{"compound": "H_i in an m-HfO2(010) stack between TiN(001) electrodes with 3.7 O/nm² in excess", "system": "interface 1, 10.9 Å between the defect and the outermost electrode plane, in m-phase HfO2, 9.4·10¹³ cm⁻²", "method": "DFT-HSE06", "remark": "one site in one model", "stable charge state for EF at the electrode Fermi level [e]": 1, "ΔN_Bader of the electrode due to the defect (positive for electrons gained)": 0.59, "shortest bond length of the H atom, to O [angstrom]": 0.970, "atoms-in-molecules (AIM) net charge on the hydrogen atom [e]": 0.60}